DFT results

| Formula | System | Method | Remark | log10 of the rate constant of the forward reaction in s⁻¹ at 200 °C | log10 of the rate constant of the forward reaction in s⁻¹ at 300 °C | log10 of the rate constant of the forward reaction in s⁻¹ at 400 °C |
|---|---|---|---|---|---|---|
| Mo(C2H4)Br3(a) → MoBr3(a) + C2H4(a) on the molybdenum (110) surface | - | harmonic transition-state theory on optB88-vdW//rev-vdW-DF2 | the same calculation in rev-vdW-DF2 missed its lab check on barriers; a lower path, on which other bonds change too, may exist; a reactant or product has no intact minimum; further bonds break past the saddle | 3.4 | 4.9 | 6.0 |
| the reaction O2* → 2 O* on Ru(0001) precovered with 1.9 (EtCp) per nm² | 1.59 nm² cell | harmonic transition-state theory on RPBE//rev-vdW-DF2 | an adsorbed state may be short-lived; no saddle, as the path falls straight to the products | 9.7 | 10.3 | 10.8 |